## SiO2, recoiling Si atom, α-quartz structure, bonded to 4 O, 180-atom cell at 0 K, kicked along [0.27 -1 0.73 -0.64], 49° from pointing at a bonded neighbour, on a line that passes 1.2 Å from the O atom 3.3 Å ahead
r2SCAN molecular dynamics results
remark: this method missed its lab check in oxides; from the kinematics of one head-on collision with a free atom
minimum Xe ion energy to give the threshold recoil (for any lasting damage): 58.9 eV
minimum electron energy to give the threshold recoil (for any lasting damage): 331 keV

## InGaZnO4, recoiling O atom, layered, Ga/Zn-ordered structure, axes b < a < c, bonded to 2 Ga and 2 Zn, 182-atom cell at 0 K, kicked along [1 -0.3 -0.75], 42° from pointing at a bonded neighbour, on a line that passes 0.3 Å from the O atom 2.6 Å ahead
r2SCAN molecular dynamics results
remark: this method missed its lab check in oxides; may be off, as a trajectory didn't conserve energy well; may depend on the k-points and the cell's size; from the kinematics of one head-on collision with a free atom
minimum Xe ion energy to give the threshold recoil (for any lasting damage): 61.2 eV
minimum electron energy to give the threshold recoil (for any lasting damage): 151 keV

## diantimony tritelluride, recoiling Te atom, tetradymite, 3 Sb neighbours, 140 atoms, 0 K, r2SCAN+rVV10 lattice, kick direction [0.93 -1 0.07 0.06], 19° off the nearest bond, impact parameter 1.0 Å at the Sb atom 2.8 Å downstream
r2SCAN molecular dynamics results
remark: not checked against measurements; from the kinematics of one head-on collision with a free atom
minimum Xe ion energy to give the threshold recoil (for any lasting damage): 18.0 eV
minimum electron energy to give the threshold recoil (for any lasting damage): 643 keV

## BN in F-43m, recoiling B atom, bonded to 4 N, 184-atom cell at 0 K, kicked along [-1 -0.72 0.65], 11° from pointing at a bonded neighbour, on a line that passes 0.3 Å from the N atom 1.5 Å ahead
r2SCAN molecular dynamics results
remark: not checked against measurements; from the kinematics of one head-on collision with a free atom
minimum Xe ion energy to give the threshold recoil (for any lasting damage): 122 eV
minimum electron energy to give the threshold recoil (for any lasting damage): 147 keV

## tungsten(IV) sulfide, recoiling W atom, 2H polytype, 6-fold S-coordinated, 150-atom supercell at 0 K, r2SCAN+rVV10 lattice constants, recoil along [1 -0.71 -0.29 -0.73], 24° from the nearest bond direction, impact parameter 1.0 Å to the S atom 2.2 Å ahead
r2SCAN molecular dynamics results
remark: not checked against measurements; from the kinematics of one head-on collision with a free atom
minimum Xe ion energy to give the threshold recoil (for any lasting damage): 18.5 eV
minimum electron energy to give the threshold recoil (for any lasting damage): 832 keV

## moly disulfide, recoiling Mo atom, 2H, 6-fold S-coordinated PKA, 150 atoms, T = 0 K, r2SCAN+rVV10 lattice constants, PKA direction [-1 0.73 0.27 -0.02] at 55° to a bond, impact parameter 0.8 Å on the Mo atom 3.1 Å ahead
r2SCAN molecular dynamics results
remark: not checked against measurements; from the kinematics of one head-on collision with a free atom
minimum Xe ion energy to give the threshold recoil (for any lasting damage): 42.0 eV
minimum electron energy to give the threshold recoil (for any lasting damage): 936 keV